Calculated properties

We ran phonons alone in r²SCAN, at 300 K on zirconium niobium germanide (Zr3Nb2Ge3) (No. 193) and found that its mean free path of electrons at 300 K in r2SCAN, with any correction for spin-orbit coupling is 3.9 nm and its phonon-limited resistivity at 300 K in r2SCAN, with any correction for spin-orbit coupling is 61.74 μΩ cm. We ran phonons alone in r²SCAN, at 300 K on vanadium cobalt boride (VCoB3) (No. 63) and found that its mean free path of electrons at 300 K in r2SCAN, with any correction for spin-orbit coupling is 10.4 nm and its phonon-limited resistivity at 300 K is 15.66 μΩ cm. When Ti2MnBe intermetallic (No. 225) is calculated with phonons alone in r²SCAN, at 300 K, the mean free path of electrons at 300 K in r2SCAN, with any correction for spin-orbit coupling is 6.3 nm and the phonon-limited resistivity at 300 K in r2SCAN, with any correction for spin-orbit coupling is 27.56 μΩ cm. We ran the Boltzmann equation for a metal (on r²SCAN's electron-phonon coupling, with PBEsol's spin-orbit correction) on FeB-type HfSi and found that its mean free path of electrons at 300 K in r2SCAN, with any correction for spin-orbit coupling is 18.2 nm, its phonon-limited resistivity at 300 K in r2SCAN, with any correction for spin-orbit coupling is 24.23 μΩ cm, its resistivity at 300 K of a square wire 8 nm wide in r2SCAN, with any correction for spin-orbit coupling is 63.6 μΩ cm, its Drude lifetime of the electrons at 300 K in r2SCAN, with any correction for spin-orbit coupling is 35.0 fs, its ratio of the highest to the lowest resistivity by direction in r2SCAN, with any correction for spin-orbit coupling is 1.28 and its phonon-limited resistivity at 300 K along the best direction in r2SCAN, with any correction for spin-orbit coupling is 21.61 μΩ cm. When hafnium germanide (Hf5Ge3) (No. 193) is calculated with the Boltzmann equation for a metal (on r²SCAN's electron-phonon coupling, with PBEsol's spin-orbit correction), the mean free path of electrons at 300 K in r2SCAN, with any correction for spin-orbit coupling is 6.3 nm, the phonon-limited resistivity at 300 K in r2SCAN, with any correction for spin-orbit coupling is 41.14 μΩ cm, the resistivity at 300 K of a square wire 8 nm wide in r2SCAN, with any correction for spin-orbit coupling is 34.0 μΩ cm, the Drude lifetime of the electrons at 300 K in r2SCAN, with any correction for spin-orbit coupling is 13.8 fs, the ratio of the highest to the lowest resistivity by direction is 2.30 and the phonon-limited resistivity at 300 K along the best direction is 25.62 μΩ cm. When rock-salt ScAs (Fm-3m) is calculated with phonons alone in r²SCAN, at 300 K, the mean free path of electrons at 300 K in r2SCAN, with any correction for spin-orbit coupling is 30.2 nm and the phonon-limited resistivity at 300 K in r2SCAN, with any correction for spin-orbit coupling is 18.03 μΩ cm. We ran phonons alone in r²SCAN, at 300 K on V5SiC2 (Immm) and found that its mean free path of electrons at 300 K in r2SCAN, with any correction for spin-orbit coupling is 4.2 nm and its phonon-limited resistivity at 300 K is 31.82 μΩ cm. When Hf4Al3 intermetallic (No. 191) is calculated with the Boltzmann equation for a metal (on r²SCAN's electron-phonon coupling, with PBEsol's spin-orbit correction), the mean free path of electrons at 300 K in r2SCAN, with any correction for spin-orbit coupling is 11.8 nm, the phonon-limited resistivity at 300 K in r2SCAN, with any correction for spin-orbit coupling is 22.06 μΩ cm, the resistivity at 300 K of a square wire 8 nm wide in r2SCAN, with any correction for spin-orbit coupling is 18.3 μΩ cm, the Drude lifetime of the electrons at 300 K in r2SCAN, with any correction for spin-orbit coupling is 19.3 fs, the ratio of the highest to the lowest resistivity by direction is 2.71 and the phonon-limited resistivity at 300 K along the best direction is 12.79 μΩ cm. We ran the Boltzmann equation for a metal (on r²SCAN's electron-phonon coupling, with PBEsol's spin-orbit correction) on HfB12 (Fm-3m) and found that its mean free path of electrons at 300 K in r2SCAN, with any correction for spin-orbit coupling is 4.6 nm, its phonon-limited resistivity at 300 K in r2SCAN, with any correction for spin-orbit coupling is 28.67 μΩ cm, its resistivity at 300 K of a square wire 8 nm wide in r2SCAN, with any correction for spin-orbit coupling is 37.5 μΩ cm, its Drude lifetime of the electrons at 300 K in r2SCAN, with any correction for spin-orbit coupling is 3.8 fs, its ratio of the highest to the lowest resistivity by direction in r2SCAN, with any correction for spin-orbit coupling is 1.00 and its phonon-limited resistivity at 300 K along the best direction in r2SCAN, with any correction for spin-orbit coupling is 28.67 μΩ cm. When TiW7 intermetallic (No. 123) is calculated with the Boltzmann equation for a metal (on r²SCAN's electron-phonon coupling, with PBEsol's spin-orbit correction), the mean free path of electrons at 300 K in r2SCAN, with any correction for spin-orbit coupling is 24.4 nm, the phonon-limited resistivity at 300 K in r2SCAN, with any correction for spin-orbit coupling is 5.73 μΩ cm, the resistivity at 300 K of a square wire 8 nm wide in r2SCAN, with any correction for spin-orbit coupling is 22.2 μΩ cm, the Drude lifetime of the electrons at 300 K in r2SCAN, with any correction for spin-orbit coupling is 26.2 fs, the ratio of the highest to the lowest resistivity by direction is 1.06 and the phonon-limited resistivity at 300 K along the best direction is 5.52 μΩ cm. When beta-ZrSi (Cmcm) is calculated with phonons alone in r²SCAN, at 300 K, the mean free path of electrons at 300 K in r2SCAN, with any correction for spin-orbit coupling is 18.6 nm and the phonon-limited resistivity at 300 K is 13.42 μΩ cm. Measurements on ZrSi (B27, Pnma) find a resistivity of 49.4 μΩ cm. When hafnium oxide (Hf3O) (No. 167) is calculated with the Boltzmann equation for a metal (on r²SCAN's electron-phonon coupling, with PBEsol's spin-orbit correction), the mean free path of electrons at 300 K in r2SCAN, with any correction for spin-orbit coupling is 7.6 nm, the phonon-limited resistivity at 300 K in r2SCAN, with any correction for spin-orbit coupling is 52.85 μΩ cm, the resistivity at 300 K of a square wire 8 nm wide in r2SCAN, with any correction for spin-orbit coupling is 51.9 μΩ cm, the Drude lifetime of the electrons at 300 K in r2SCAN, with any correction for spin-orbit coupling is 21.9 fs, the ratio of the highest to the lowest resistivity by direction is 2.39 and the phonon-limited resistivity at 300 K along the best direction is 32.34 μΩ cm. When CHf3N2 (No. 71) is calculated with the Boltzmann equation for a metal (on r²SCAN's electron-phonon coupling, with PBEsol's spin-orbit correction), the mean free path of electrons at 300 K in r2SCAN, with any correction for spin-orbit coupling is 7.8 nm, the phonon-limited resistivity at 300 K in r2SCAN, with any correction for spin-orbit coupling is 12.83 μΩ cm, the resistivity at 300 K of a square wire 8 nm wide in r2SCAN, with any correction for spin-orbit coupling is 18.3 μΩ cm, the Drude lifetime of the electrons at 300 K in r2SCAN, with any correction for spin-orbit coupling is 7.5 fs, the ratio of the highest to the lowest resistivity by direction in r2SCAN, with any correction for spin-orbit coupling is 1.41 and the phonon-limited resistivity at 300 K along the best direction in r2SCAN, with any correction for spin-orbit coupling is 11.33 μΩ cm. When Sc8C2N3 (C2/m) is calculated with phonons alone in r²SCAN, at 300 K, the mean free path of electrons at 300 K in r2SCAN, with any correction for spin-orbit coupling is 10.2 nm and the phonon-limited resistivity at 300 K in r2SCAN, with any correction for spin-orbit coupling is 31.41 μΩ cm. When lithium palladium silicide (Li2Pd2Si) (No. 70) is calculated with phonons alone in r²SCAN, at 300 K, the mean free path of electrons at 300 K in r2SCAN, with any correction for spin-orbit coupling is 11.1 nm and the phonon-limited resistivity at 300 K in r2SCAN, with any correction for spin-orbit coupling is 15.38 μΩ cm. When scandium magnesium oxide (Sc2MgO) (No. 166) is calculated with phonons alone in r²SCAN, at 300 K, the mean free path of electrons at 300 K in r2SCAN, with any correction for spin-orbit coupling is 4.6 nm and the phonon-limited resistivity at 300 K in r2SCAN, with any correction for spin-orbit coupling is 49.83 μΩ cm. We ran phonons alone in r²SCAN, at 300 K on Cu2Ag3 intermetallic (No. 129) and found that its mean free path of electrons at 300 K in r2SCAN, with any correction for spin-orbit coupling is 32.2 nm and its phonon-limited resistivity at 300 K in r2SCAN, with any correction for spin-orbit coupling is 2.75 μΩ cm. We ran the Boltzmann equation for a metal (on r²SCAN's electron-phonon coupling, with PBEsol's spin-orbit correction) on SrLa8Ir4 intermetallic (No. 12) and found that its mean free path of electrons at 300 K in r2SCAN, with any correction for spin-orbit coupling is 2.6 nm, its phonon-limited resistivity at 300 K in r2SCAN, with any correction for spin-orbit coupling is 184.55 μΩ cm, its resistivity at 300 K of a square wire 8 nm wide in r2SCAN, with any correction for spin-orbit coupling is 196.7 μΩ cm, its Drude lifetime of the electrons at 300 K in r2SCAN, with any correction for spin-orbit coupling is 9.8 fs, its ratio of the highest to the lowest resistivity by direction is 1.99 and its phonon-limited resistivity at 300 K along the best direction is 153.60 μΩ cm. We ran phonons alone in r²SCAN, at 300 K on MnP-type AsMo (No. 62) and found that its mean free path of electrons at 300 K in r2SCAN, with any correction for spin-orbit coupling is 3.7 nm and its phonon-limited resistivity at 300 K in r2SCAN, with any correction for spin-orbit coupling is 56.49 μΩ cm. We ran phonons alone in r²SCAN, at 300 K on niobium gallium carbide (Nb4GaC2) (No. 63) and found that its mean free path of electrons at 300 K in r2SCAN, with any correction for spin-orbit coupling is 4.6 nm and its phonon-limited resistivity at 300 K is 44.76 μΩ cm. We ran phonons alone in r²SCAN, at 300 K on L12 Ag3Mg and found that its mean free path of electrons at 300 K in r2SCAN, with any correction for spin-orbit coupling is 28.5 nm and its phonon-limited resistivity at 300 K in r2SCAN, with any correction for spin-orbit coupling is 3.02 μΩ cm. When scandium selenide (Sc5Se6) (No. 12) is calculated with phonons alone in r²SCAN, at 300 K, the mean free path of electrons at 300 K in r2SCAN, with any correction for spin-orbit coupling is 5.5 nm and the phonon-limited resistivity at 300 K in r2SCAN, with any correction for spin-orbit coupling is 37.46 μΩ cm. We ran the Boltzmann equation for a metal (on r²SCAN's electron-phonon coupling, with PBEsol's spin-orbit correction) on NiAs-type ScTe (P63/mmc) and found that its mean free path of electrons at 300 K in r2SCAN, with any correction for spin-orbit coupling is 4.8 nm, its phonon-limited resistivity at 300 K in r2SCAN, with any correction for spin-orbit coupling is 43.62 μΩ cm, its resistivity at 300 K of a square wire 8 nm wide in r2SCAN, with any correction for spin-orbit coupling is 38.3 μΩ cm, its Drude lifetime of the electrons at 300 K is 11.5 fs, its ratio of the highest to the lowest resistivity by direction in r2SCAN, with any correction for spin-orbit coupling is 2.16 and its phonon-limited resistivity at 300 K along the best direction in r2SCAN, with any correction for spin-orbit coupling is 28.00 μΩ cm. When Ta3Zn intermetallic (No. 225) is calculated with the Boltzmann equation for a metal (on r²SCAN's electron-phonon coupling, with PBEsol's spin-orbit correction), the mean free path of electrons at 300 K in r2SCAN, with any correction for spin-orbit coupling is 2.2 nm, the phonon-limited resistivity at 300 K is 70.26 μΩ cm, the resistivity at 300 K of a square wire 8 nm wide in r2SCAN, with any correction for spin-orbit coupling is 84.5 μΩ cm, the Drude lifetime of the electrons at 300 K in r2SCAN, with any correction for spin-orbit coupling is 6.4 fs, the ratio of the highest to the lowest resistivity by direction in r2SCAN, with any correction for spin-orbit coupling is 1.00 and the phonon-limited resistivity at 300 K along the best direction in r2SCAN, with any correction for spin-orbit coupling is 70.26 μΩ cm.